Computed values

BaNiAtO₆ in C2
functional: r²SCAN+U
ΔE_hull: 62 meV per atom
crystal density: 6.00 g/cm³
heat of formation with spin-orbit effects included: -1.116 eV per atom